DFT results

transition-state theory on RPBE//r2SCAN+rVV10 run on dimerized Si0.5Ge0.5(100)-(2×1) with all dimer atoms singly capped by chlorine, etch step (*Si)2SiCl2 → the surface without it + SiCl2(g) (SiCl2 leaving; once the site has reacted with 1 HCl), at the Si that starts bonded to Cl at 2.06, Cl at 2.07, Si at 2.36 and Si at 2.38 Å, whose 2.36 Å bond breaks, whose 2.38 Å bond breaks, 1.22 nm² cell (remark: r2SCAN+rVV10 missed its lab check on barriers; a lower path may exist; includes the strain of a crowded layer; one random arrangement of the alloy; other bonds change too) finished: base-10 logarithm of the rate constant k (s⁻¹) for crossing the activation barrier at 25 °C = -15.0, base-10 logarithm of the rate constant k (s⁻¹) for crossing the activation barrier at 250 °C = -2.7, base-10 logarithm of the rate constant k (s⁻¹) for crossing the activation barrier at 600 °C = 3.9
transition-state theory on rev-vdW-DF2//r2SCAN+rVV10 run on otherwise H-covered Ge(110), reaction AsH2* + H* → AsH* + H2(g) (elimination from an adsorbed fragment; the group's H leaves with the other site's H) at two bonded surface atoms (Ge-AsH2 and Ge-H), 1.36 nm² cell (remark: not checked against measurements) finished: log₁₀ of the first-order rate constant for barrier crossing at 300 °C, in s⁻¹ = 1.5, log₁₀ of the first-order rate constant for barrier crossing at 400 °C, in s⁻¹ = 3.4, log₁₀ of the first-order rate constant for barrier crossing at 500 °C, in s⁻¹ = 4.8